Simulation summary

optB88-vdW//r²SCAN+rVV10 predicts that the reaction MoOCl4 → MoOCl3* + Cl* on (2×1) oxygen-covered W(110) surface (½ ML in threefold sites) (1.13 nm² surface unit cell) (remark: not checked against measurements; a structure isn't fully relaxed) has a reaction energy with the products still adsorbed, referenced to the separated reactants of -3.31 eV.
r²SCAN+rVV10 predicts that H2 adsorbed on a full inhibitor layer of octylphosphonic acid (bound by OctPO3H2 + OH* → PC8H18O3* + H2O; 4.1 per nm²) on amorphous SiO2 with 4.1 OH per nm² (1.45 nm² cell) (remark: one patch of a glass that a learned potential made; the reference surface relaxed to a lower form; the slab has a lower form) has a d(H_ads–O_surf), shortest of 2.54 Å and a net molecular charge in the adsorbed state (Bader partitioning) of 0.00 e.
transition-state theory on optB88-vdW//r²SCAN+rVV10 predicts that the reaction O-H* + Ru(EtCp)2 → O-Ru(EtCp)* + EtCpH (Ru(EtCp)2 = bis(ethylcyclopentadienyl)ruthenium) at a full inhibitor layer of acetic acid (bound by AcOH + OH* → C2H3O2* + H2O; 3.8 per nm²), less one molecule per cell, on disordered RuO2 on Ru(0001) with an OH density of 3.8 nm⁻² (ruthenium native-oxide model) (1.57 nm² supercell, gas pressure 10 Pa) (remark: not checked against measurements; its electronic state is in doubt; one patch of a glass that a learned potential made; the reference layer relaxed to a lower form; with estimated vibrations) has an Arrhenius parameter Ea for the rate constant from the adsorbed state at 250 °C of 1.83 eV, a log10[k(250 °C)/s⁻¹] for the adsorbed precursor state reacting of -5.1, a log10 of the backward rate constant (s⁻¹) at 250 °C of 4.6, an Arrhenius activation energy of the gaseous product's desorption step, 250 °C of 1.04 eV, a log10 of the desorption rate constant of the gaseous product in s⁻¹ at 250 °C of 8.9 and a log10 of the reaction probability per surface collision at 250 °C of -13.5.
transition-state theory on r²SCAN+rVV10 predicts that MoCl5 adsorbed on a full inhibitor layer of 3-hexyne (bound by hexyne → C6H9* + ½ H2; 3.2 per nm²), less one molecule per cell, on bare cubic-phase TaN(100) with a distortion (1.54 nm² surface unit cell) (remark: not checked against measurements; its electronic state is in doubt; the ideal slab's distortion is peculiar to this cell; with estimated vibrations) has an Arrhenius Ea for molecular desorption at 400 °C of 6.39 eV, a log10 of the prefactor of molecular desorption in s⁻¹ at 400 °C of 19.6, a log10(k_des/s⁻¹) for molecular desorption at 250 °C of -42.0, a log10(k_des/s⁻¹) for molecular desorption at 400 °C of -28.2 and a log10(k_des/s⁻¹) for molecular desorption at 550 °C of -19.5.
transition-state theory on optB88-vdW//r²SCAN+rVV10 gives the reaction MoOCl3* + H2 → MoHOCl2* + HCl on m-ZrO2(-111), hydroxylated with 4.5 μ2-OH per nm², bearing the product of O-H* + MoOCl4 → O-MoOCl3* + HCl (1.33 nm² supercell, gas pressure 10 Pa) (remark: not checked against measurements) an Arrhenius parameter Ea for the rate constant from the adsorbed state at 250 °C of 1.33 eV, a log10[k(250 °C)/s⁻¹] for the adsorbed precursor state reacting of -1.3, a log10 of the backward rate constant (s⁻¹) at 250 °C of 10.3 and a log10 of the reaction probability per surface collision at 250 °C of -14.5.
transition-state theory on r²SCAN+rVV10 predicts that the reaction Ru(tmm)(CO)3 → Ru(tmm)(CO)2* + CO* (Ru(tmm)(CO)3 = tricarbonyl(trimethylenemethane)ruthenium) at a full inhibitor layer of diethyl sulfide (bound by Et2S → C2H5S* + C2H5*; 2.2 per nm²) on bare TiN(100) surface (1.78 nm² supercell, gas pressure 10 Pa) (remark: not checked against measurements; a higher saddle may lie on the way; an unconfirmed saddle; other bonds change too; the product can fall back, so it assumes a further step that takes 1 s; with estimated vibrations) has a log₁₀ of the net reaction rate per surface site (s⁻¹) at 150 °C, side reactions ignored of -16.9, a log₁₀ of the net reaction rate per surface site (s⁻¹) at 250 °C, side reactions ignored of -14.3 and a log₁₀ of the net reaction rate per surface site (s⁻¹) at 350 °C, side reactions ignored of -13.8.
transition-state theory on optB88-vdW//r²SCAN+rVV10 predicts that the reaction [C6H6O3P]* + HfCl4 → Cl* + [C6H6O3P]HfCl3* at a full inhibitor layer of phenylphosphonic acid (bound by PhPO3H2 + OH* → PC6H5O3* + H* + H2O; 3.3 per nm²) on non-crystalline HfO2 with 6.7 surface OH groups per square nanometer (1.19 nm² supercell, gas pressure 10 Pa) (remark: not checked against measurements; from a constrained structure, not a true saddle; in the adsorbed product the ligand only bridges to the surface; one patch of a glass that a learned potential made; the top may be a constrained point on the way into the layer; the top of the way in, as none of the reaction's own was located; with estimated vibrations) has a log10 of the backward rate constant (s⁻¹) at 250 °C of 5.1.
RPBE//r²SCAN+rVV10 predicts that the reaction C6H17N2Si* → CH2* + C5H15N2Si* at a full inhibitor layer of bis(dimethylamino)dimethylsilane (bound by SiMe2(NMe2)2 → SiC6H17N2* + ½ H2; 2.0 per nm²) on Mo (110), bare (1.54 nm² surface unit cell) (remark: r2SCAN+rVV10 missed its lab check on layers' densities and losses) has an activation energy (E_act) of 0.25 eV.
optB88-vdW//r²SCAN+rVV10 predicts that Mo(CO)6 adsorbed on a full inhibitor layer of octylphosphonic acid (bound by OctPO3H2 + NH2* → PC8H18O3* + NH3; 4.3 per nm²) on a-Si3N4 with 4.3 NH2/nm² and 4.3 NH/nm² (1.16 nm² surface unit cell) (remark: not checked against measurements; one patch of a glass that a learned potential made; the slab has a lower form) has a molecular E_ads, negative for exothermic adsorption of -0.63 eV.
transition-state theory on rev-vdW-DF2//r²SCAN+rVV10 predicts that the reaction C4H3S* + H2O → thiophene + OH* at a full inhibitor layer of thiophene (bound by thiophene → C4H3S* + ½ H2; 4.7 per nm²) on bare Cu(111) (1.48 nm² cell, gas at 10 Pa) (remark: r2SCAN+rVV10 missed its lab check on layers' densities and losses; a higher saddle may lie on the way; includes a rearrangement of the surface; other bonds change too; the reference surface relaxed to a lower form; the surface rearranged as it relaxed) has an Arrhenius parameter Ea for the rate constant from the adsorbed state at 250 °C of 0.80 eV and a log10[k(250 °C)/s⁻¹] for the adsorbed precursor state reacting of 3.4.
optB88-vdW//r²SCAN+rVV10 predicts that the reaction O-H* + Mo(C6H6)2 → O-Mo(C6H6)(C6H6·H)* on model of the native oxide film on cobalt, wurtzite CoO(0001) with bridging OH at a surface density of 5.7 nm⁻² (1.40 nm² surface unit cell) (remark: r2SCAN+rVV10 missed its lab check on barriers; a lower path may exist; this method nearly closes the oxide's gap) has a ΔE‡ (from the adsorbed state) of 1.56 eV.
transition-state theory on r²SCAN+rVV10 predicts that the reaction Ru(tmm)(CO)3 → Ru(tmm)(CO)2* + CO* (Ru(tmm)(CO)3 = tricarbonyl(trimethylenemethane)ruthenium) at a full inhibitor layer of (3-aminopropyl)triethoxysilane (bound by APTES → SiC9H22NO3* + ½ H2; 1.3 per nm²) on Ru (0001), bare (1.57 nm² supercell, gas pressure 10 Pa) (remark: not checked against measurements; from a constrained structure, not a true saddle; the inhibitors move aside, over an unknown barrier; the rate leaves out the wait in a deeper state, so may be far too fast; the top may be a constrained point on the way into the layer; with estimated vibrations) has a log₁₀ of the net reaction rate per surface site (s⁻¹) at 150 °C, side reactions ignored of 0.7, a log₁₀ of the net reaction rate per surface site (s⁻¹) at 250 °C, side reactions ignored of 0.3 and a log₁₀ of the net reaction rate per surface site (s⁻¹) at 350 °C, side reactions ignored of 0.0.
transition-state theory on optB88-vdW//r²SCAN+rVV10 predicts that the reaction Ru(tmm)(CO)3 → RuC7H6O3* (in which the surface's O-H bond parts; Ru(tmm)(CO)3 = tricarbonyl(trimethylenemethane)ruthenium) at a full inhibitor layer of butanethiol (bound by BuSH + OH* → C4H9S* + H2O; 5.8 per nm²), less one molecule per cell, on hexagonal La2O3(0001) surface with a hydroxyl density of 10.0 OH/nm² (1.20 nm² supercell, gas pressure 10 Pa) (remark: not checked against measurements; a higher saddle may lie on the way; an unconfirmed saddle; other bonds change too; the slab has a lower form; the surface has many forms, and lower ones may exist; with estimated vibrations) has a log10 of the backward rate constant (s⁻¹) at 250 °C of 11.3.
r²SCAN+rVV10 predicts that H2 adsorbed on amorphous TiO2 with 4.1 OH·nm⁻² following the surface reaction O-H* + Ru(dmpd)2 → O-Ru(dmpd)* + Hdmpd (1.46 nm² surface unit cell) (remark: not checked against measurements; one patch of a glass that a learned potential made; the precursor's own reaction is doubtful) has a molecular E_ads, negative for exothermic adsorption of -0.48 eV.
HSE06-D3(BJ)//r²SCAN+rVV10 gives the reaction O-[C6H12BO2]* + MoCl5 → O-MoCl4* + [C6H12BO2]Cl at a full inhibitor layer of pinacolborane (bound by HBpin + H* → BC6H12O2* + H2; 2.7 per nm²), less one molecule per cell, on non-crystalline Al2O3 with 7.2 surface OH groups per square nanometer (1.11 nm² surface unit cell) (remark: not checked against measurements; an unconfirmed saddle; one patch of a glass that a learned potential made; the slab has a lower form) a ΔE‡ relative to the separated reactants of -0.47 eV and a ΔE‡ (from the adsorbed state) of 1.00 eV.
r²SCAN+rVV10 gives MoCl5 adsorbed on a full inhibitor layer of pyridine (bound by pyridine → C5H4N* + ½ H2; 4.2 per nm²), less one molecule per cell, on Pt (111), bare (1.67 nm² surface unit cell) (remark: the inhibitors move aside, over an unknown barrier) a d(Cl_ads–Pt_surf), shortest of 2.35 Å, a d(Mo_ads–Pt_surf), shortest of 2.51 Å, a vertical distance of the precursor's Mo above the undisturbed layer's highest heavy atom of -1.8 Å and a net molecular charge in the adsorbed state (Bader partitioning) of -0.87 e.